compound & symmetry & case & lab value & method & remark & computed band gap E$_{g}$ [eV] \\
\hline
W3MoSe8 & Imm2 & -0.75% biaxial strain in the (010) plane & - & PBE+D3(BJ) & - & 0.84 \\
K$_{2}$TeBrF$_{6}$ & Fm$\bar{3}$m & P = 4 GPa & - & SCAN & - & 0.00 \\
Ta$_{2}$CrN$_{3}$ & P$\bar{6}$m2 & P = 4 GPa & - & DFT-PBEsol & doubtful & 0.00 \\
TaVO5 & Cmcm & - & - & DFT-PBEsol & - & 1.00 \\
YSc4InN6 & Cm & - & - & DFT-HSE06 & - & 1.61 \\
HfSTe & F$\bar{4}$3m & - & - & DFT-HSE06 & - & 0.31 \\
HfSiO$_{4}$ (hafnium silicate) & P6$_{3}$mc & - & HfSiO4 (amorphous): band gap 6.0 eV & DFT-PBE & - & 4.79 \\
CdHgTe$_{2}$ & P3m1 & P = 1.5 GPa & - & DFT-PBEsol & doubtful: the gap is so narrow that the bands may be crossed or inverted & 0.02 \\
NaLiMg$_{2}$F$_{6}$ & Amm2 & P = 2.5 GPa & - & DFT-PBEsol & - & 7.12 \\
Hf$_{2}$VN$_{3}$ & C2/m & - & - & TPSS & - & 0.00 \\
NaTlI$_{2}$ & P4/mmm & - & - & DFT-PBE & - & 2.19 \\
CdPbO$_{2}$ & P4mm & - & - & HSE06@PBE & - & 2.50 \\
KBiO$_{2}$ & R$\bar{3}$m & - & - & DFT-PBEsol & - & 0.82 \\
Ge$_{5}$Si$_{11}$ & Pm & +2% (010) biaxial strain, out-of-plane dimension fixed & - & DFT-r2SCAN & - & 0.36 \\
In$_{2}$Bi & P6/mmm & - & - & DFT (LDA) & - & 0.00 \\
Pb4S2SeTe & Pmmm & - & - & DFT (LDA) & - & 0.00 \\